Computed values

Compound	Case	Functional	Remark	Binding energy E$_{b}$ of the rhodium 3d5/2 level with respect to the Fermi energy after calibration to one experimental line [eV]	ΔBE(Rh 3d5/2) vs. the substrate peak [eV]
bare Rh(111) surface	surface Rh atom (bonded to 9 Rh, and to O of the adsorbate; 0.1 Å above the adsorbate-free surface's top heavy atom; one of 2 alike) beside intact adsorbed acetylacetone (enol), adsorbed at a surface density of 1.01 × 10¹⁴ per cm²	PBEsol ΔSCF on r2SCAN+rVV10 geometries	its lab check passed, but had no case like this	306.86	-0.36